First-principles data

(001) N$_{4}$TaZr$_{4}$ surface (space group I4/m), 9.2 Å thick film; LDA (remark: doubtful: it includes the strain energy of another functional's geometry); specific surface energy: 1.92 J m⁻²
(110) Au$_{2}$Mg$_{3}$Pt surface (space group P4/mmm), 11.2 Å thick film; HSE06 (remark: doubtful: it includes the strain energy of another functional's geometry); specific surface energy: 1.00 J m⁻²
(100) Hf$_{2}$SiZn surface (space group P2$_{1}$/m), 9.9 Å thick film; PET-MAD-S 1.6 (machine-learned potential); specific surface energy: 2.11 J m⁻²
(110) Mg$_{4}$Sr surface (space group I4/m), 10.2 Å thick film; HISS (remark: doubtful: it includes the strain energy of another functional's geometry); specific surface energy: 0.67 J m⁻²